{"compound": "amorphous In-Ga-Zn-O (In:Ga:Zn = 5:1:6)", "system": "O atom (bonded to 1 In, 1 Ga and 2 Zn; 2.74 Å from the defect) at an O vacancy holding one H (charge +1; as H on metal; the missing O was bonded to 2 In and 2 Zn; nearest metals Zn at 1.9 Å, In at 2.0 Å, In at 2.2 Å, Zn at 2.4 Å and Zn at 3.0 Å)", "method": "LAK on r²SCAN geometries", "remark": "such values missed their lab check; a learned potential made the glass; the sign means little, as η is near 1", "quadrupole coupling C_Q of ¹⁷O [MHz]": -2.28}